Calculated properties

NiZn₂O₄ (Imma, #74) (-2.25% biaxial strain in the (010) plane) was studied in r2SCAN, where its longest distance from Ni to its first shell of neighbours equals 1.924 Å and its strain normal to the (010) plane equals 1.948 %.
Within r2SCAN, Ti₂Pd₃NiGe₃ (Amm2, #38) (-2.25% biaxial strain in the (001) plane) is found to have a longest distance from Ni to its first shell of neighbours of 2.514 Å and a strain normal to the (001) plane of 2.350 %.
NiAg₈In₅ (Amm2, #38) (-0.5% biaxial strain in the (001) plane) was studied in r2SCAN, where its longest distance from Ni to its first shell of neighbours equals 3.094 Å and its strain normal to the (001) plane equals 0.572 %.
Ti2Ni2SiGe (P21/m) (at 12 GPa) was studied in r2SCAN, where its longest distance from Ni to its first shell of neighbours equals 2.918 Å and its change in volume equals -5.758 %.
NiSe₂ (C2/m, #12) (+2.4% biaxial strain in the (001) plane) was studied in r2SCAN, where its longest distance from Ni to its first shell of neighbours equals 2.564 Å and its strain normal to the (001) plane equals -2.338 %.
Co₇Ni₅ (Pmm2, #25) (+3% uniaxial strain along [001]) was studied in PBEsol, where its longest distance from Ni to its first shell of neighbours equals 2.496 Å and its mean transverse strain equals -1.065 %.
Zn₂Ni₁₂CuAg (Cmmm, #65) was studied in PBEsol, where its longest distance from Ni to its first shell of neighbours equals 2.648 Å.
Within r2SCAN, W₂Ru₃Ni (Cm, #8) (-2.4% biaxial strain in the (100) plane) is found to have a longest distance from Ni to its first shell of neighbours of 3.115 Å and a strain normal to the (100) plane of 3.270 %.
Within PBEsol, CoNi2Cu3Al6 (Pm) (+3% biaxial strain in the (001) plane) is found to have a longest distance from Ni to its first shell of neighbours of 2.560 Å and a strain normal to the (001) plane of -2.729 %.
Within r2SCAN, Nb₂Ni₂Zn₃ (C2/m, #12) (-1% uniaxial strain along [010]) is found to have a longest distance from Ni to its first shell of neighbours of 2.856 Å and a mean transverse strain of 0.405 %.
Ni₂Cu₃ (Immm, #71) (+2% biaxial strain in the (100) plane) was studied in PBEsol, where its longest distance from Ni to its first shell of neighbours equals 2.565 Å and its strain normal to the (100) plane equals -1.358 %.
MnFe₈Ni₃ (Pmmm, #47) was studied in r2SCAN, where its longest distance from Ni to its first shell of neighbours equals 2.496 Å.